Computed values

With DD-PBE0 on HSE06 geometries, we obtain for a substitutional Sn impurity at the Mg site (SnMg) in MgO (charge +1, spin 1/2, about Oh symmetry, nucleus: Sn with 6 O at 2.18 Å, part of the defect and with the most spin) (remark: this charge is never the stable one; the isotropic part lacks core polarization) an a_iso(¹¹⁹Sn) of -25553 MHz and an anisotropic ¹¹⁹Sn hyperfine coupling constant b (A∥ = a + 2b) of 0.00 MHz.